DFT results

| Compound | Symmetry | Functional | V/N [Å³ per atom] |
|---|---|---|---|
| K3MnCl5 | I4/mcm | HISS | 29 |